Simulation summary

1. corundum-type O3Rh2, under biaxial strain of +1.6% in the (0001) plane: GGA-PBE strain normal to the (0001) plane -1.925 %
2. TlSe-type In0.5Ga0.5Se, under biaxial strain of -1.5% in the (110) plane: GGA-PBEsol energy relative to the unstrained cell 2.765 meV/atom, mean in-plane stress, positive in tension -1.163 GPa
3. AsPd2SbSr (#107): PET-MAD-S 1.6 (machine-learned potential) (remark: without LO-TO splitting) top optical phonon 177 cm⁻¹
4. O6Sm2VZn (#123): PET-OMat-S (machine-learned potential) volume 12 Å³ per atom
5. B1 AgBr: GW (G₀W₀@LDA) theoretical smallest direct gap 3.689 eV [measured: AgBr (phase not stated): smallest direct gap = 4.44 eV (4.2 K, exciton peak plus binding energy, optical absorption)]
6. Al2CoNi (#123), under biaxial strain of -1.2% in the (100) plane: EAM (force field) lowest optical phonon at the zone centre (negative if imaginary) 173.4 cm⁻¹
7. HfN2Nb (#187), at 10 GPa: GGA-PBEsol (remark: without LO-TO splitting) top optical phonon 686 cm⁻¹
8. OTaTe (#65): r²SCAN energy of formation -1.3 eV per atom
9. N2SrTi (#129): MACE-MPA-0 (machine-learned potential) elastic constant C44 45.54 GPa, Poisson's ratio (Hill average) 0.339
10. Al7P3Sb4 (#44): PBEsol+D3(BJ) volume 25 Å³ per atom
11. Pb6Te7Zn (#166): MACE-MPA-0 (machine-learned potential) (remark: without LO-TO splitting) top optical phonon 139 cm⁻¹
12. CuPd2Sn (#187): RPBE volume 19 Å³ per atom